Simulation summary

Cu in Fm3̄m, ordered alloy with Mg on 1 of 16 Cu sites, charge-neutral Cu₁₅Mg supercell (Im-3m) under uniaxial tensile stress along [110] by r2SCAN meta-GGA -> distance between the Cu-Cu neighbours that the load stretches most (at 0% tensile strain) 2.515 Å, distance between the Cu-Cu neighbours that the load stretches most (at 1% tensile strain) 2.544 Å, distance between the Cu-Cu neighbours that the load stretches most (at 2.5% tensile strain) 2.589 Å, distance between the Cu-Cu neighbours that the load stretches most (at 5% tensile strain) 2.666 Å, distance between the Cu-Cu neighbours that the load stretches most (at 6.2% tensile strain) 2.706 Å, distance between the Cu-Cu neighbours that the load stretches most (at 7% tensile strain) 2.731 Å